First-principles data

When Sr2PtCuGa4 (Amm2) is calculated with r2SCAN, the Sr 4d partial density of states at the Fermi level per eV per Sr atom is 0.41, the Pt 5d partial density of states at the Fermi level per eV per Pt atom is 0.24, the Cu 3d partial density of states at the Fermi level per eV per Cu atom is 0.10, the Ga 4s partial density of states at the Fermi level per eV per Ga atom is 0.056 and the Ga 4p partial density of states at the Fermi level per eV per Ga atom is 0.42. When Sc5Zr4N10 (C2/m) is calculated with r2SCAN, the Sc 3d partial density of states at the Fermi level per eV per Sc atom is 0.16, the Zr 4d partial density of states at the Fermi level per eV per Zr atom is 0.25 and the N 2p partial density of states at the Fermi level per eV per N atom is 0.043.